Calculated properties

We ran r2SCAN on a Si dangling bond (backed by two Si and one O) with added SH near the interface of HfO2 on Si(001) (0.6 Å into the Si from interface 2, the lower (001) face of Si against HfO2) (remark: one site in one model; the passivant also bonds to other atoms; this method missed its lab check) and found that its S–H interatomic distance, q = 0 is 1.357 angstrom, its ωe of the S-H stretch, charge state 0 is 2489 cm-1, its fundamental S-H stretch frequency (anharmonic), charge state 0 is 2338 cm-1, its harmonic S-D stretching-mode wavenumber in the 0 charge state is 1787 cm-1 and its anharmonic ν(S-D), q = 0 is 1710 cm-1.